Simulation summary

compound, system, functional, remark, "change in vacuum level on surface modification, aligned to the potential in the slab interior [eV]"
fluorine-terminated rutile GeO2(110) slab (5.6 on-top and 5.6 bridge-site F per nm²) that has adsorbed 3.7 HF per nm², 1.07 nm² cell, HSE06//r²SCAN+rVV10, "a rebuilt layer, which a real surface needn't reach; sensitive to the slab's thickness", -0.33
initially clean amorphous Al2O3 with 0.9 O atoms per nm² each replaced by 2 Br, 1.11 nm² cell, HSE06//r²SCAN+rVV10, "a rebuilt layer, which a real surface needn't reach; one patch of a glass that a learned potential made", 0.65
"initially bare tetragonal SrTiO3(001), TiO2-ended, after replacing 2.5 O per nm² by 2 F each", 1.21 nm² cell, HSE06//r²SCAN+rVV10, -, 1.21
initially bare bixbyite Y2O3(111) carrying 1.5 substitutional S per nm² on O sites, 1.94 nm² cell, rev-vdW-DF2//r²SCAN+rVV10, -, 0.91
"initially bare Ge(100), with buckled dimers (p(2×2)), after adsorbing 0.8 S per nm²", 1.28 nm² cell, r²SCAN+rVV10, this method missed its lab check on level shifts, 0.22